DFT results

At the DFT (PBEsol) level, Cu1 P3 Si2 (Cm) shows a bulk modulus of 105 GPa.